Calculated properties

r2SCAN+rVV10 gives the band of the C-H stretch of CH bonded to two C and Ru (5 modes per cell) at the reacting site after the step O-H* + RuCpEt(CO)2 → O-Ru(C5H5)(CO)2* + C2H6 on Q³ α-cristobalite SiO₂(101) surface (4.9 SiOH nm⁻²) (1.6 nm² cell) (remark: not checked against measurements; the product may have lower forms) an infrared intensity (per cell, field normal to the surface) of 7.7 km/mol.